A (100)-oriented surface of Cs₃Ag₂Cl₃Br₂ (space group I4/mmm) (10.2 Å film) was studied in r2SCAN, where its surface formation energy equals 0.15 J m⁻².

Within HSE06, a (100)-oriented surface of terbium gold silicide TbAu₂Si₂ (space group I4/mmm) (6.4 Å film) (remark: doubtful: it includes the strain energy of another functional's geometry) is found to have a surface formation energy of 0.53 J m⁻².

Within r2SCAN, a (100)-oriented surface of potassium gold bromide KAuBr₃ (space group C2/m) (16.2 Å film) is found to have a surface formation energy of 0.16 J m⁻².

Within PBEsol, a (101)-oriented surface of hafnium silicide Hf₃Si₂ (space group P4/mbm) (8.0 Å film) is found to have a surface formation energy of 2.56 J m⁻².

The (001) surface of NiCu (space group C2/m) (15.4 Å film) was studied in PBEsol, where its surface formation energy equals 2.39 J m⁻².

The (101) surface of Ga2SnBi2 (space group I4/mmm) (11.2 Å film) was studied in PBEsol+D3 (remark: doubtful: it includes the strain energy of another functional's geometry), where its surface formation energy equals 0.70 J m⁻².

A (001)-oriented surface of IrNi₂ intermetallic (space group I4/mmm) (5.1 Å film) was studied in r2SCAN, where its surface formation energy equals 2.43 J m⁻².

Within PBEsol, a (100)-oriented surface of LaZr₂Ir₂ intermetallic (space group I4/mmm) (4.5 Å film) is found to have a surface formation energy of 1.54 J m⁻².

Measurements on SiO2 (phase not stated) find a mean surface energy of 0.287 J/m² (surface free energy in vacuo). A (001)-oriented surface of α-cristobalite silicon(IV) oxide (7.0 Å film) was studied in r²SCAN+rVV10 (remark: doubtful: it includes the strain energy of another functional's geometry), where its surface formation energy equals 2.23 J m⁻².

Within HSEsol, the (100) surface of VMoRu (space group P4/nmm) (6.0 Å film) (remark: doubtful: it includes the strain energy of another functional's geometry) is found to have a surface formation energy of 3.37 J m⁻².

Within HISS, a (100)-oriented surface of HgGeSe (space group Pmn2₁) (9.7 Å film) (remark: doubtful: it includes the strain energy of another functional's geometry) is found to have a surface formation energy of 0.16 J m⁻².

A (001)-oriented surface of zinc vanadium oxide ZnVO₃ (space group P-1) (15.0 Å film) was studied in r2SCAN, where its surface formation energy equals 0.56 J m⁻².